Computed values

With r2SCAN, we obtain for Ba2MgRuO6 (No. 225) (remark: not the ground state) a DOS near EF (about ±0.4 eV) of 0.330 states/eV per atom, a DOS spin polarization near EF of 96.00 % and a maximum local spin moment of 1.184 μB.
With HSE12s, we obtain for a neutral vacant Mo site (Va_Mo) in NbMoNi2Al4 (No. 115) (32-atom simulation cell) a DOS near EF (about ±0.4 eV) of 0.578 states/eV per atom.
With HSE06, we obtain for a neutral Cu-on-Ta antisite (Cu_Ta) (8-fold site) in Ta3Ru4Cu (No. 47) (32-atom simulation cell) a DOS near EF (about ±0.4 eV) of 0.311 states/eV per atom.
Calculations on Ag-site Ni (Ni_Ag) in CaAgZnSi2 (No. 119) (on 1 of 5 sublattice sites) with r2SCAN yield a DOS near EF (about ±0.4 eV) of 0.217 states/eV per atom.
Calculations on a neutral Pd-on-Bi antisite in Pd5Ag2Bi (C2/m) (32-atom cell) with TM yield a DOS near EF (about ±0.4 eV) of 0.712 states/eV per atom.
With SCAN+rVV10, we obtain for Mg4NiCu2 (No. 166) a DOS near EF (about ±0.4 eV) of 0.374 states/eV per atom.
With WC, we obtain for Mg2PdNi (P4/mmm) a DOS near EF (about ±0.4 eV) of 0.382 states/eV per atom.
Calculations on Sc-site Y (Y_Sc) (site 3 of 3) in Sc5ZrRu6 (No. 12) (on 1 of 10 sublattice sites) with HSE06 yield a DOS near EF (about ±0.4 eV) of 0.472 states/eV per atom.
With r2SCAN, we obtain for LuHf2In5 (No. 65) a DOS near EF (about ±0.4 eV) of 0.565 states/eV per atom and a ΔE_mix vs. Cmmm Lu3In5 and Cmmm Hf3In5 of 66.73 meV atom⁻¹.
With LDA, we obtain for CaIn6Ga (No. 123) a DOS near EF (about ±0.4 eV) of 0.450 states/eV per atom.
Calculations on Mg-site Zn (Zn_Mg) (10-fold site) in Mg12Sc (No. 139) (2.08% Zn-doped) with HSEsol yield a DOS near EF (about ±0.4 eV) of 0.391 states/eV per atom.
Calculations on CrMo2WPt4Pd4 (No. 25) with MS1 yield a DOS near EF (about ±0.4 eV) of 0.620 states/eV per atom, a DOS spin polarization near EF of 11.22 % and a maximum local spin moment of 2.594 μB.